Calculated properties

crystal; space group; system; theory; remark; result; measured
WTi₁₅O₃₂; P4̄m2; -; r²SCANh; the magnetic order is undecided; "maximum on-site magnetic moment 0.30 μB; μ_0M_s 0.03 T"; -
Co₃Mg₂Si; P6₃/mmc; (101̄2) surface plane; r²SCAN; -; surface energy γ 1.78 J m⁻²; -
ZnCd₂MgTe₄; I4̄; carriers: electrons; HSE06; -; minimum vertical separation between the two lowest conduction bands near the CBM (HSE06, up to 5 eV) 1.20 eV; -
AlAuMg₂; Cmcm; -; r²SCAN; with spin-orbit coupling; ΔE vs. competing phases 46 meV per atom; -
NaInS2; R-3m; -; r²SCAN; -; "shear elastic modulus 33 GPa; E 82 GPa"; -
ordered ZnSe₀.₇₅S₀.₂₅; R3m; -; r²SCAN+rVV10; -; bulk modulus K 71 GPa; -
Nb₈AlGa₇O₃₂; Cm; -; r²SCANh; -; average volume per atom 12.2 Å³ per atom; -
InPd₅As; P4/mmm; (112) surface plane; RPBE; on (112), nearest to Pd; "ΔE‡(H₂S* dissociation, RPBE) 0.16 eV; transition-state energy ETS for dissociative adsorption of H₂S with the RPBE functional -0.20 eV; final-state energy EFS for H₂S dissociation (adjacent fragments, RPBE) -0.66 eV"; -
BiInTe; Pnma; -; HSE06; -; "Nv*K* for holes (HSE06) 2.7; smallest principal hole effective mass (HSE06) 0.26 m₀; HSE06-calculated hole mass mh along the highest-mass direction 3.54 m₀; minimum same-k energy spacing between the topmost valence band and the next near the valence band maximum in HSE06 0.23 eV; assured hole Fermi surface complexity factor (HSE06) 2.7; assured HSE06 hole DOS effective mass 0.84 m₀"; -
L12 Co₃Ta; -; -; OFR2; -; "ρ_calc 12.84 g/cc; density of states at the Fermi level 0.67 per eV per atom"; density = 12.25 g/cm³ (α, Cu3Au type, X-ray density, metastable phase, X-ray diffraction)
PdPrKO₃; C2/m; -; r²SCAN; 4f moments left out; net magnetic moment μ 0.00 μB per atom; -
W2AlSi3; P4mm; -; r²SCAN+rVV10; -; "shear elastic modulus 160 GPa; E 386 GPa"; -